Compound & Space group & Theory & Result \\
\hline
Y8C3NS4 & R-3m & r2SCAN & Y 4d PDOS at EF (states/eV/Y atom) 0.23; C 2p PDOS at EF (states/eV/C atom) 0.052; N 2p PDOS at EF (states/eV/N atom) 0.024; S 3p PDOS at EF (states/eV/S atom) 0.030 \\
Sc-Rh-Pt-Cu compound ScRhPtCu & No. 216 & r2SCAN & Sc 3d PDOS at EF (states/eV/Sc atom) 0.36; Rh 4d PDOS at EF (states/eV/Rh atom) 0.63; Pt 5d PDOS at EF (states/eV/Pt atom) 0.25; Cu 3d PDOS at EF (states/eV/Cu atom) 0.19 \\